{"formula": "CoTi2Cu2", "sg": "P-3m1", "xc": "v2-sregTM", "density of states N(E) averaged over approximately EF ± 0.2 eV [states/eV per atom]": 1.043, "spin polarisation of the electronic states near the Fermi level [%]": -14.22, "largest single-site spin moment (m_max) [μB]": 0.874}
{"formula": "B2 AgCd", "case": "(001) in-plane biaxial strain of +2.25%, no out-of-plane cell relaxation", "xc": "SCAN", "density of states N(E) averaged over approximately EF ± 0.2 eV [states/eV per atom]": 0.254, "average Fermi velocity [10⁵ m/s]": 15.56, "ΔE vs. the undeformed cell [meV atom⁻¹]": 9.019, "mean in-plane stress σ∥ (positive = tensile) [GPa]": 3.758}
{"formula": "Ba3CaLa2N4", "sg": "Pm", "xc": "WC", "density of states N(E) averaged over approximately EF ± 0.2 eV [states/eV per atom]": 0.335}
{"formula": "Ti2SnN", "sg": "P63/mmc", "case": "biaxially strained by -1% in the (0001) plane", "xc": "AM05", "density of states N(E) averaged over approximately EF ± 0.2 eV [states/eV per atom]": 0.745}
{"formula": "IrCo4Ni3", "sg": "P3m1", "xc": "DFT-HSE06", "density of states N(E) averaged over approximately EF ± 0.2 eV [states/eV per atom]": 0.347, "spin polarisation of the electronic states near the Fermi level [%]": -15.01, "largest single-site spin moment (m_max) [μB]": 2.208}
{"formula": "rock-salt tantalum(IV) carbide", "xc": "DFT-PBEsol", "density of states N(E) averaged over approximately EF ± 0.2 eV [states/eV per atom]": 0.304, "average Fermi velocity [10⁵ m/s]": 9.814}
{"formula": "TiPdNiAl", "sg": "P-6m2", "case": "lattice fixed to that of HfPdNiAl", "xc": "DFT-PBEsol", "density of states N(E) averaged over approximately EF ± 0.2 eV [states/eV per atom]": 0.782}
{"formula": "Ta2AgTe4", "sg": "P3m1", "xc": "DFT-HSE06", "density of states N(E) averaged over approximately EF ± 0.2 eV [states/eV per atom]": 0.417}